Simulation summary

trigonal CuI (P3m1, No. 156) (-2% biaxial strain in the (0001) plane) was studied in GLLB-SC, where its electron effective mass equals 0.24 electron masses. In experiments on unstrained CuI (F-43m), the electron mass is 0.3 m_e (from emission band temperature shift, exciton-electron collision emission).
Within r2SCAN+rVV10, hexagonal Sc₂F₃Cl₃ (P6̄m2, No. 187) is found to have an electron effective mass of 1.53 electron masses.